DFT results

Compound & Case & Functional & Remark & (+/0) thermodynamic transition level below the conduction band edge [eV] & (+/0) thermodynamic transition level above the valence band edge [eV] \\
\hline
N on O's site in amorphous In-Ga-Zn oxide (In:Ga:Zn = 1:2:1) & at an O site originally bonded to Ga at 1.88 Å, Ga at 1.93 Å, Ga at 1.98 Å & DD-PBE0 & a learned potential made the glass; not checked against measurements, and a related check on crystals missed; a single hole may be bound too weakly; one site in one model & 1.16 & 2.58 \\